Computed values

## a-Y2O3, reaction Y-O + H2 → Y-H + H-O of one molecule with one Y-O bond, at a typical 2.49 Å Y–O bond (attacked Y with CN = 5 to O, leaving O bound to 4 Y, angles 102°, 114° and 115° to the bond), bare site without the molecule
r²SCAN+rVV10 results
remark: a learned potential made the glass
Bader charge of the attacked Y: 2.18 e
Bader charge of the leaving O: -1.48 e

## amorphous Ga2O3, O atom (bonded to 3 Ga; 2.73 Å from the defect) at an O vacancy (charge 0; the missing O was bonded to 3 Ga; nearest metals Ga at 1.6 Å, Ga at 1.7 Å, Ga at 1.8 Å, Ga at 3.2 Å and Ga at 3.4 Å)
DFT-r2SCAN results
remark: not checked against measurements; a learned potential made the glass; with the core hole its sign may differ
initial-state O 1s binding-energy shift (relative to its element's mean in the defect-free film): 0.33 eV
initial-state O 1s binding-energy shift (relative to the same atom without the defect): -0.07 eV

## pristine Al(111) after an uptake of 4.8 O atoms nm⁻², recoil ejection of O from the surface, O atom 0.01 Å below the topmost atom, with 3 O-Al bonds to the surface, recoil along the outward surface normal, 0.83 nm² cell, 0 K
r²SCAN molecular dynamics results
remark: this method missed its lab check on differences between elements' cohesive energies
threshold recoil energy: 9.59 eV
ratio of the threshold recoil energy to the frozen-atom removal energy: 1.22

## SiHI2 adsorbed on Si-terminated CoSi2(111) with 3.4 EtCp groups per nm² adsorbed beforehand, in-plane cell area 1.49 nm²
RPBE//rev-vdW-DF2 results
remark: the same calculation in rev-vdW-DF2 missed its lab check on clean surfaces; the layer has a lower arrangement that the search missed
formation energy (against HI(g), SiH4(g) and H2(g)): -0.24 eV

## beta-silicon nitride, vacancy–C complex (VN–CN), first N site 3-coordinate by Si, mean 1.73 Å, second N site 3-coordinate by Si, mean 1.74 Å, spin-only moments 0 μB (charge 0) and 1 μB (charge -1)
HSE06 + one-dimensional multiphonon theory results
remark: one vibration describes it poorly; from an extrapolated curve; such values missed their lab check badly, and real capture can be far faster
direct multiphonon capture cross-section at 300 K (electron capture at charge 0): 4.4e-16 cm²
direct multiphonon capture cross-section at 150 K (electron capture at charge 0): 3.3e-16 cm²
direct multiphonon capture cross-section at 450 K (electron capture at charge 0): 5.6e-16 cm²
direct multiphonon capture coefficient at 300 K (electron capture at charge 0): 6.1e-09 cm³/s
activation energy of the capture cross-section near 300 K (electron capture at charge 0): 0.02 eV

## amorphous SiO2 with 4.1 Si-CH3 per nm², etch step (*O)2Si(CH3)2 + HF(g) + NH3(g) → (*O)SiF(CH3)2 + *OH + NH3(g) (HF breaking the Si-O back bond, with NH3 as the proton's relay), at the Si that starts bonded to O at 1.64, O at 1.65, C at 1.84 and C at 1.85 Å, whose 1.64 Å bond breaks, 1.45 nm² cell
HSE06-D3(BJ)//r²SCAN+rVV10 with a CCSD(T) cluster correction results
remark: not checked against measurements; may include the release of crowding strain; one patch of a glass that a learned potential made; one site of one small amorphous model
reaction energy (from the separated reactants to the separated products): -0.34 eV
reaction energy (from the separated reactants to the adsorbed products, before desorption): -0.94 eV

## amorphous indium-zinc oxide (5:1 In:Zn), O atom (bonded to 4 In; 2.58 Å from the defect) at an O vacancy with one H 2.8 Å away (charge -1; as H on metal; the missing O was bonded to 3 In; the metals nearest to the vacant site are In at 1.5 Å, In at 1.9 Å, In at 2.3 Å, In at 2.8 Å and In at 3.4 Å)
HSE06 on r²SCAN geometries results
remark: such values missed their lab check; a learned potential made the glass; metals trap two of the electrons, and in HSE06 such forms are almost never as stable as charge +1
quadrupole coupling C_Q of ¹⁷O: 3.30 MHz

## the aqueous cleavage of the Sn-N bond of Sn(OH)3-NHSn(OH)3 (a cluster model of the oxidised surface of a nitride of Sn) by water, 3 further explicit waters, in pure water, hydrolysis
r²SCAN-D4/SMD//B3LYP-D4 results
remark: this method missed its lab check; includes the metal's uptake of water; the metal may hold too few waters; forms with a further bridge, which can be much lower, were left out
Gibbs energy of the reactant complex relative to the separated reactants (25 °C): -125.5 kJ/mol
Gibbs energy of the product complex relative to the separated reactants (25 °C): -133.4 kJ/mol

## amorphous mixed oxide of indium, gallium and zinc in the atomic proportions 1:4:1, O atom (bonded to 2 Ga and 1 Zn; 2.56 Å from the defect) at interstitial H (charge +1; as a hydroxyl; nearest metals Ga at 2.2 Å, Zn at 2.4 Å, Ga at 2.7 Å, In at 2.8 Å and In at 2.9 Å)
DFT-r2SCAN results
remark: not checked against measurements; a learned potential made the glass; without the cell's charged background, about 0.2 eV higher per unit of positive charge; with the core hole its sign may differ
initial-state O 1s binding-energy shift (relative to its element's mean in the defect-free film): -0.21 eV
initial-state O 1s binding-energy shift (relative to the same atom without the defect): 0.11 eV

## Si(100)-(2×1):F with one F per dimer atom, etch step (*Si)2(*SiF)SiF → the surface without it + SiF2(g) (SiF2 leaving, with its neighbour's F; biaxially strained by -2%), simulation cell of 1.14 nm²
HSE06-D3(BJ)//r²SCAN+rVV10 results
remark: r2SCAN+rVV10 missed its lab check on desorption; for the first to leave a perfect terrace
reaction energy (to the separated products): 4.58 eV

## HfZrO4 [Pc], Al on Zr's site next to interstitial H, net spin 1 μB at charge -1 and 0 μB at charge -2, in a metastable form at charge -2
DD-r²SCAN results
remark: one charge is never the lowest (negative U); the host itself traps this carrier about as well
transition level above valence band (-1/-2): 5.96 eV
transition level below conduction band (-1/-2): 0.37 eV

## dissociation of adsorbed cyclo[CH(SiI2)CHCHCHCH] into adsorbed cyclo[CH(SiI)CHCHCHCH] and adsorbed I on the Mo/Si-terminated tetragonal MoSi2(110) slab
r²SCAN+rVV10//rev-vdW-DF2 results
remark: not checked against measurements
reaction energy (each species adsorbed separately): -0.19 eV

## orthorhombic (Pca2_1) Hf0.5Zr0.5O2(001) ferroelectric capacitor with O-terminated RuO2(100) electrodes at zero bias, 8 cation planes thick, ordered alloy, rutile RuO2 strained to fit the film, abrupt single-domain model, polarization counted from cubic fluorite, with 1/2 O added for each outermost cation at its top interface, polarized toward the top interface, at the interface that the polarization points away from
r²SCAN+rVV10 results
remark: not checked against measurements
areal density of contacts from the film's Zr to the electrode's O: 5.0 per nm²
shortest length of contacts from the film's Zr to the electrode's O: 2.19 Å
mean length of contacts from the film's Zr to the electrode's O: 2.35 Å
areal density of contacts from the film's Zr to the electrode's Ru: 7.6 per nm²
shortest length of contacts from the film's Zr to the electrode's Ru: 2.97 Å
mean length of contacts from the film's Zr to the electrode's Ru: 3.39 Å

## gaseous As(O)H, name: hydridooxoarsenic
binary-encounter-Bethe (BEB) theory on Hartree-Fock orbitals with an ωB97M-V threshold results
remark: this method missed its lab check
peak total electron-impact ionization cross section: 5.34 Å²

## ZrN/Zn0.67Mg0.33O/ZrN stack in short circuit ((0001)-oriented wurtzite film, Zr-terminated (111) electrodes), 8 cation layers thick, ordered alloy with zigzag minority-cation chains, rock-salt ZrN strained to match the film, single domain
LDA on r²SCAN+rVV10 geometries results
remark: the same calculation in r2SCAN+rVV10 missed its lab check; an interface reacted; carriers spilled into the film in r2SCAN+rVV10, so barriers and fields reflect a pinned band edge, not the interface; includes any change in the interface's bonding
change in the electron barrier on polarization switching (pointing away from the electrode minus toward it): 0.57 eV

## rutile germania [P4_2/mnm], Sc atom occupying a Ge lattice site (ScGe)
DFT-HSE06 results
remark: a further charge may be stable; not checked against measurements
highest stable charge: 0.00 e
lowest stable charge: -1 e

## monoclinic ZrO2 [P21/c], Ge on Zr's site next to Ta on Zr's site, charge 0, spin 1/2, about C1 symmetry, nucleus: Ge with 3 O at 1.84 to 1.86 Å, part of the defect and with the most spin
DFT-HSE06 results
remark: this charge is never the stable one
quadrupole coupling eQVzz/h of ⁷³Ge: 31.0 MHz
field-gradient asymmetry η: 0.48
net spin on the atom (in its Voronoi cell): 0.488 electrons
net s spin on the atom (in its PAW sphere): 0.296 electrons
net p spin on the atom (in its PAW sphere): 0.142 electrons
net d spin on the atom (in its PAW sphere): -0.001 electrons

## the reactant complex of the gas-phase ligand exchange NbH3Cl2 + AlH3 → NbH4Cl + AlH2Cl, singlet
ωB97X-D3(BJ) results
Al-Cl distance (bond that the reaction forms): 4.38 Å
Al-Cl Mayer bond order (bond that the reaction forms): 0.00

## aqueous equilibrium [Hf(OH)4(H2O)2] + H3P2O7⁻ + H⁺ ⇌ [Hf(H2P2O7)(OH)2(H2O)4], ligand, in any protonation state: pyrophosphate
PBE0-D3(BJ)/SMD//B3LYP-D4 with 12 explicit outer waters results
remark: not checked against measurements, and ωB97M-V/SMD's mean absolute error on binding constants is 2.5 log units; a species often fell apart among outer waters
log10 of the equilibrium constant at 25 °C: 10.3

## O vacancy with added NH near the interface of SiO2 on the polar faces of 4H-SiC (model 3), depth 0.8 Å in a-SiO2 from interface 1, on Si-face 4H-SiC (0001)
DFT-HSE06 results
remark: one site in one model; the carrier is trapped on other atoms nearby; the passivant doesn't stay bonded at the defect; its rebonding leaves an atom further out short of a bond; not checked against measurements
binding energy (positive if bound) relative to a free NH radical (charge -1 before and after): 4.93 eV

## Mn diffusion along the Σ7 (111) twist grain boundary in fcc Cu
DFT-PBEsol results
remark: the same calculation in r2SCAN missed its lab check
migration barrier of the pair of substitutional Mn and a vacancy on Cu sites (along [3-2-1]): 1.17 eV
migration barrier of the pair of substitutional Mn and a vacancy on Cu sites (along [14-5]): 1.17 eV

## A-type lanthana, Cr atom occupying a La lattice site (CrLa), charge -2, spin 5/2, about C1 symmetry, nucleus: O with 3 La at 2.35 to 2.36 Å and 1 Cr at 2.63 Å, 2.63 Å from the atom with the most spin
DD-PBE0 on HSE06 geometries results
remark: this charge is never the stable one; the ground state is unsure
isotropic ¹⁷O hyperfine coupling a: -4.67 MHz
axial ¹⁷O hyperfine coupling b (A∥ = a + 2b): -0.31 MHz
quadrupole coupling eQVzz/h of ¹⁷O: -1.61 MHz
net spin on the atom (in its Voronoi cell): 0.042 electrons

## perovskite BaZrO3 with 1 La_Ba and 1 Li_Ba substitutions in 8 formula units, lowest-energy ordering sampled, stress-free Pm structure
DFT-PBEsol results
remark: not checked against measurements
theoretical band gap: 3.39 eV

## surface reaction HfI4* + H* ⟶ HfI3* + HI* on the Hf/N-terminated HfN(100) slab
harmonic transition-state theory on r²SCAN+rVV10//rev-vdW-DF2 results
remark: the same calculation in rev-vdW-DF2 missed its lab check on barriers; freeing the products takes more than this barrier; a reactant or product has no intact minimum
log10 of the forward rate constant in s⁻¹ (200 °C, per site at unit coverages): -17.6
log10 of the forward rate constant in s⁻¹ (300 °C, per site at unit coverages): -12.1
log10 of the forward rate constant in s⁻¹ (400 °C, per site at unit coverages): -8.3